DFT (LDA) predicts that Sb_Te (next to 3 W) in TaW3S6Te2 [#156] (doped with 25% antimony) (remark: doubtful) has a DOS within ~0.4 eV of E_F of 0.315 states/eV per atom. SCAN predicts that CSi5 [P-6m2] has a DOS within ~0.4 eV of E_F of 0.100 states/eV per atom. GFN1-xTB (tight binding) gives neutral V_C (site 3 of 4) in MoSi3C4 [#156] (32-atom supercell) a DOS within ~0.4 eV of E_F of 0.360 states/eV per atom. RPBE+D3 predicts that a sheet of SnSiSe4 (remark: doubtful) has a DOS within ~0.4 eV of E_F of 0.111 states/eV per atom. DFT-PBEsol gives Pt2B [#194] a DOS within ~0.4 eV of E_F of 0.504 states/eV per atom. DFT-PBE gives ordered TaSi0.5Ge0.5 [#44] a DOS within ~0.4 eV of E_F of 0.423 states/eV per atom. DFT-PBEsol predicts that neutral Os_i in CsOs2O6 [#141] (36-atom supercell) (remark: doubtful: the average over energy may be far from the value at the Fermi level itself, and can even change the other way) has a DOS within ~0.4 eV of E_F of 0.508 states/eV per atom. DFT-PBE gives In_Al (next to 8 Al and 4 Ta) in Ta3Al5 [#123] (1 in every 20 substituted) a DOS within ~0.4 eV of E_F of 0.417 states/eV per atom. SCAN predicts that ScS [Immm] has a DOS within ~0.4 eV of E_F of 0.489 states/eV per atom. DFT (LDA) gives S substituting for N in Ca2InN [P21/m] (1 in 8) a DOS within ~0.4 eV of E_F of 0.258 states/eV per atom. DFT-r2SCAN gives corundum-type V2O3 [R-3c] a DOS within ~0.4 eV of E_F of 0.642 states/eV per atom and a largest local spin magnetic moment μ_spin of 1.315 μ_B. In the lab, it shows an ordered moment of 1.2 μB (for V). DFT-PBEsol predicts that IrCo3 [P-6m2] has a DOS within ~0.4 eV of E_F of 1.166 states/eV per atom, a spin polarization P close to the Fermi level of -15.91 % and a largest local spin magnetic moment μ_spin of 1.666 μ_B. rSCAN predicts that NbWS4 [#187] (at a (0001) biaxial strain of +3%) (remark: doubtful) has a DOS within ~0.4 eV of E_F of 0.363 states/eV per atom. LAK gives SnSiGe2 [R3m] a DOS within ~0.4 eV of E_F of 0.023 states/eV per atom. optB88-vdW gives SrPd2As2 [#10] a DOS within ~0.4 eV of E_F of 0.383 states/eV per atom. DFT-r2SCAN gives a neutral In interstitial in Ti6InAlC2 [P4/mmm] (30-atom cell) (remark: doubtful: the average over energy may be far from the value at the Fermi level itself, and can even change the other way) a DOS within ~0.4 eV of E_F of 0.597 states/eV per atom. LAK predicts that W_Ta in ordered Ta0.25Nb0.75N [#187] (1 in every 4 substituted) has a DOS within ~0.4 eV of E_F of 0.073 states/eV per atom. DFT-r2SCAN predicts that Pb_In in LaPtIn [#189] (doped with 11.1% lead) has a DOS within ~0.4 eV of E_F of 0.584 states/eV per atom. DFT (LDA) gives ordered Ge0.5SiSn0.5C [#156] a DOS within ~0.4 eV of E_F of 0.134 states/eV per atom. DFT-PBEsol gives neutral O_i in Ru2ZnGe [#123] (32-atom supercell) a DOS within ~0.4 eV of E_F of 0.731 states/eV per atom. DFT-PBE predicts that eta2-AlCu [#12] has a DOS within ~0.4 eV of E_F of 0.202 states/eV per atom. revTPSS gives Se_P in ordered TaAs0.5P0.5 [#44] (doped with 20% selenium) (remark: doubtful: the average over energy may be far from the value at the Fermi level itself, and can even change the other way) a DOS within ~0.4 eV of E_F of 0.240 states/eV per atom. optB88-vdW gives As_S (site 3 of 3) in NbWS3Se [#156] (doped with 16.7% arsenic) (remark: doubtful) a DOS within ~0.4 eV of E_F of 0.583 states/eV per atom. DFT-PBE predicts that Sb_Sn in yuanjiangite (AuSn) (1 in every 16 substituted) has a DOS within ~0.4 eV of E_F of 0.355 states/eV per atom. DFT-PBEsol predicts that neutral He_i in ThAu2 [#191] (36-atom supercell) has a DOS within ~0.4 eV of E_F of 0.668 states/eV per atom. DFT-PBEsol predicts that WCoSi4 [#123] has a DOS within ~0.4 eV of E_F of 0.293 states/eV per atom. DFT-PBE predicts that Fe4AsP [P4mm] (remark: not the ground state) has a DOS within ~0.4 eV of E_F of 0.967 states/eV per atom and a largest local spin magnetic moment μ_spin of 2.367 μ_B. DFT-PBE predicts that Au_Mg (next to 8 Mg) in CaMg3 [#225] (1 in every 24 substituted) has a DOS within ~0.4 eV of E_F of 0.467 states/eV per atom. r²SCAN+D3(BJ) gives Cd substituting for Al (next to 9 Al and 5 Ru) in Ru2Al3 [I4/mmm] (1 in 27) a DOS within ~0.4 eV of E_F of 0.301 states/eV per atom. DFT-r2SCAN predicts that a neutral H interstitial in TiTaAl4 [Amm2] (36-atom cell) has a DOS within ~0.4 eV of E_F of 0.407 states/eV per atom. DFT-r2SCAN gives PdNiSi2 [#25] a DOS within ~0.4 eV of E_F of 0.275 states/eV per atom. DFT-PBE predicts that Nb2WMo2 [#42] has a DOS within ~0.4 eV of E_F of 0.645 states/eV per atom.